Calculated properties

Formula	Space group	System	Theory	Remark	Result
BaCu₆Ge₂S₈	Pbcm	substitutional vanadium impurity at the Cu site, Wyckoff 8e, x = 0.05, y = 0.0, z = 0.63	r2SCAN with HSE06 band edges	further charges may be stable	ZPL energy for electron capture by the +2 charge state 1.59 eV; dFC (electron capture, initial charge state +2) 0.25 eV; mean phonon energy of the q → q − 1 electron-capture transition with q = +2 24 meV; lower-bound estimate of the Huang–Rhys parameter S for electron trapping in charge state +2 10.4; classical barrier height Eb for radiationless electron capture at defect charge +2 1.84 eV; luminescence band maximum for radiative capture of an electron by the defect with charge +2 1.35 eV
CrNiP	Pnma	(001)-oriented surface, Cr-terminated, with P beneath	DFT (r2SCAN)	-	sphere-integrated magnetic moment of the topmost chromium atoms 3.34 μ_B
double perovskite Ba₂CaTeO₆	-	H interstitial (Hᵢ)	r2SCAN with HSE06 band edges	-	(+/-) CTL above the VBM 3.95 eV; (+/-) CTL below the CBM 1.27 eV
Pr₅Tl₃	I4/mcm	(110)-oriented surface, Pr₂Tl₂-terminated, with 2 Pr beneath and, on the other side, terminated by 2 Pr, with Tl beneath	DFT (r2SCAN)	-	mean E_surf 0.98 J/m^2; mean tensile surface stress τ (in-plane average) 0.5 N/m
ThTi₂O₆	C2/c	(110)-oriented surface, O-terminated, with O and Ti beneath	DFT (r2SCAN)	-	E_surf 0.93 J/m^2
Ba7Bi3O2	I4/mmm	(103) surface, ending in half a plane of Bi over Ba	r2SCAN+rVV10	-	E_vac − EF 2.19 eV
AgAsSe	P21	(001) surface, ending in Ag over Se	DFT (r2SCAN)	-	outward displacement of the outermost Ag atoms relative to the slab centre -0.61 Å
Gd₅Fe₂B₆	R3̄m	(0001)-oriented surface, terminated by 2 Gd, with Fe beneath	DFT (r2SCAN)	-	E_vac − EF 3.39 eV
HfZrO4	Pc	Al on Hf's site next to Sr on Hf's site, an ordered alloy	hybrid DFT (HSE06)	-	magnetic moment (q = -3) 0 μ_B
BaRu2O6	P-31m	Ba migration by the vacancy mechanism, charge: 2, path: the easiest	r2SCAN on a learned potential's paths	-	migration barrier 2.15 eV
Na₃BeAlSi₂O₈	P2₁2₁2	(001)-oriented surface, BeO₂-terminated, with 2 Na beneath, from the bulk band edges	hybrid DFT (HSE06)	-	E_vac − E_CBM 0.78 eV
K₃CeP₂S₈	P2₁/c	(010)-oriented surface, K-terminated, with K and S beneath, from the bulk band edges	hybrid DFT (HSE06)	-	E_vac − E_CBM 1.55 eV